First-principles data

Ta3W2Mo, (100) film, about 8 Å thick (on the ordered crystal's own axes), with Nb for the outermost W; hybrid DFT (HSE06); density of states within about 0.2 eV of the Fermi level: 0.740 states/eV per atom
AgCu intermetallic [P4/nmm]; vdW-DF3-opt2; density of states within about 0.2 eV of the Fermi level: 0.295 states/eV per atom
cobalt chromium phosphide CoCrP2 [P2_1/m], (001) surface plane, film thickness 17.3 Å; DFT-PBEsol; density of states within about 0.2 eV of the Fermi level: 0.741 states/eV per atom
Nb8Mn [I4/mmm], (100) surface, 19.3 Å film; DFT-PBEsol; density of states within about 0.2 eV of the Fermi level: 1.078 states/eV per atom
Sc2AuGa3 intermetallic [P3m1], (11-20) surface plane, film thickness 4.3 Å; DFT-PBEsol (remark: doubtful); density of states within about 0.2 eV of the Fermi level: 0.976 states/eV per atom
zirconium titanium molybdenum carbide ZrTiMo2C4 [C2/m], (010) surface plane, film thickness 7.7 Å; DFT-PBEsol; density of states within about 0.2 eV of the Fermi level: 0.551 states/eV per atom
LaSn, (001) film, about 13 Å thick, with Ba for the outermost La; HSEsol; density of states within about 0.2 eV of the Fermi level: 0.734 states/eV per atom
Mn2Fe2PdNi3 intermetallic [P4/mmm], (110) surface plane, film thickness 9.3 Å; DFT (r2SCAN); density of states within about 0.2 eV of the Fermi level: 0.533 states/eV per atom; spin polarisation near the Fermi level: -43.87 %; largest spin moment on one atom: 4.127 μB
Y3Sc2 intermetallic [R-3m], (11-20) surface plane, film thickness 6.8 Å; HSEsol; density of states within about 0.2 eV of the Fermi level: 1.492 states/eV per atom
NiTeS2 [R-3m], (11-20) surface plane, film thickness 3.4 Å; DFT (r2SCAN); density of states within about 0.2 eV of the Fermi level: 0.665 states/eV per atom
TiVAl2 intermetallic [P4/mmm], (110) surface plane, film thickness 5.8 Å; DFT (r2SCAN) (remark: doubtful); density of states within about 0.2 eV of the Fermi level: 0.478 states/eV per atom; spin polarisation near the Fermi level: -31.63 %; largest spin moment on one atom: 1.935 μB
SrCaPtAu intermetallic [F-43m], (110) surface plane, film thickness 7.6 Å; DFT (r2SCAN) (remark: doubtful); density of states within about 0.2 eV of the Fermi level: 0.389 states/eV per atom
TiV5 [Cmmm], (100) surface, 10.8 Å film; DFT (r2SCAN); density of states within about 0.2 eV of the Fermi level: 1.557 states/eV per atom
V3SiC [Pnma], (001) surface, 22.2 Å film; DFT (r2SCAN); density of states within about 0.2 eV of the Fermi level: 0.630 states/eV per atom
Au2InSn intermetallic [R3m], (11-20) surface plane, film thickness 7.9 Å; DFT (r2SCAN); density of states within about 0.2 eV of the Fermi level: 0.364 states/eV per atom
Pt2Ni intermetallic [I4/mmm], (100) surface plane, film thickness 6.8 Å; hybrid DFT (HSE06); density of states within about 0.2 eV of the Fermi level: 0.359 states/eV per atom; spin polarisation near the Fermi level: -4.35 %; largest spin moment on one atom: 1.437 μB